VSnSe$_{4}$, two-dimensional (2D) nanosheet / PBE / workfunction: 5.4 eV
SnSeTe, sheet / PBEsol (remark: doubtful) / workfunction: 5.3 eV
ordered W$_{0.5}$Mo$_{0.5}$Te$_{2}$, two-dimensional (2D) nanosheet / rev-vdW-DF2 / workfunction: 4.6 eV
carbon, two-dimensional (2D) nanosheet, uniaxial ΔL/L$_{0}$ = +4% along the in-plane direction orthogonal to a shortest lattice vector / PBEsol (remark: doubtful) / workfunction: 4.4 eV
Hf$_{2}$TaSe$_{6}$, two-dimensional (2D) nanosheet, isotropic in-plane strain of +3.2% / PBE / workfunction: 4.9 eV
titanium(III) oxychloride, two-dimensional (2D) nanosheet / PBE / workfunction: 4.9 eV
NiSnO$_{2}$Cl$_{2}$, two-dimensional (2D) nanosheet / PBE (remark: doubtful) / workfunction: 4.7 eV
TiSnS$_{4}$, two-dimensional (2D) nanosheet / optB88-vdW (remark: doubtful) / workfunction: 6.6 eV
Ga$_{2}$Se$_{2}$Te, two-dimensional (2D) nanosheet, lattice fixed to that of Sb$_{2}$Se$_{2}$Te / revPBE (remark: doubtful) / workfunction: 5.1 eV
HfSnSe$_{4}$, two-dimensional (2D) nanosheet, lattice fixed to that of HfSnS$_{4}$ / revPBE / workfunction: 5.3 eV
TiSSe, sheet, -2.4% uniaxial strain in its plane, at right angles to a shortest lattice vector / LDA+SOC / workfunction: 5.7 eV
rhenium ditelluride, two-dimensional (2D) nanosheet / PBE / workfunction: 3.7 eV